Computed values

| compound | space group | case | functional | remark | total energy with respect to the P3m1 configuration with 0% unlike-atom pairs [meV/atom] |
|---|---|---|---|---|---|
| Nb2SSeTe2 | P3m1 | ordered P3m1 structure with 20% unlike-atom pairs | PET-OMAD-S (machine-learned potential) | doubtful: it includes the strain energy of another functional's geometry | 0.491 |